Computed values

According to HSE06, a Mg$_{Al}$-S$_{N}$ pair in wurtzite aluminium nitride (charge +1, spin 1/2, about Cs symmetry, nucleus: N with 3 Al at 1.90 to 1.96 Å and 1 Mg at 2.12 Å, with the most spin) has an isotropic hyperfine parameter A$_{iso}$ of ¹⁴N of 18.0 MHz, a nitrogen-14 anisotropic hyperfine parameter (A∥ − a)/2 of 33.0 MHz, a ¹⁴N NQCC of 5.27 MHz, an EFG asymmetry (V$_{xx}$ − V$_{yy}$)/V$_{zz}$ of 0.06, a site spin magnetisation (Voronoi-cell integration) of 0.698 electrons and a local s-channel spin population (PAW-sphere projection) of 0.016 electrons.